Within TM, orthorhombic Zr4InN2 (Cmcm) is found to have a DOS within ~0.4 eV of EF of 0.394 states/eV per atom.

Zr replacing vanadium (12-fold site) in tetragonal V5Se4 (I4/m) (1 in 15) was studied in HSE, where its DOS within ~0.4 eV of EF equals 0.417 states/eV per atom.

rhombohedral YNb17C9 (R3m) was studied in r²SCAN-L, where its DOS within ~0.4 eV of EF equals 0.522 states/eV per atom.

Sn replacing Si (3-fold site) in monoclinic ScRhNiSi3 (C2/m) (1 in 24) was studied in SCAN+rVV10, where its DOS within ~0.4 eV of EF equals 0.350 states/eV per atom.

Within SG4, monoclinic Ba6NO3F2 (C2/m) is found to have a DOS within ~0.4 eV of EF of 0.198 states/eV per atom.

Neutral Hf on the Al site (next to 3 Al, 8 Co and 3 Hf) in trigonal HfCo3Al2 (P-3m1) (36-atom cell) was studied in HSE, where its DOS within ~0.4 eV of EF equals 0.341 states/eV per atom, its spin polarization around the Fermi energy equals 8.34 %, its total magnetic moment per cell equals 9.86 μ_B and its highest spin magnetic moment among all atomic sites equals 1.153 μ_B.

Within HSE06+D3(BJ), a neutral Te interstitial in trigonal TiSn3S6Te2 (P3m1) (36-atom cell) (remark: doubtful: the cells may differ in a second way, such as a distortion that only some of them made, so their differences needn't come from the stated change) is found to have a DOS within ~0.4 eV of EF of 0.280 states/eV per atom.

tetragonal HfRh2Zn (P4/mmm) was studied in GGA-PBEsol, where its DOS within ~0.4 eV of EF equals 0.183 states/eV per atom.

Cu replacing Pd in rhombohedral Pd3AuSn2Sb6 (R-3) (1 in 6) was studied in BLYP, where its DOS within ~0.4 eV of EF equals 0.460 states/eV per atom.

Within HSE, a neutral P vacancy (4-fold site) in Ca2Pt7ZnP3 (I-4m2) (26-atom cell) is found to have a DOS within ~0.4 eV of EF of 0.240 states/eV per atom.

orthorhombic FeCo4Ni3B4 (Amm2) was studied in BEEF-vdW, where its DOS within ~0.4 eV of EF equals 0.924 states/eV per atom, its spin polarization around the Fermi energy equals -38.18 % and its highest spin magnetic moment among all atomic sites equals 2.259 μ_B.

rhombohedral Ta5Nb2Ni6 (R-3m) was studied in mBEEF, where its DOS within ~0.4 eV of EF equals 0.945 states/eV per atom.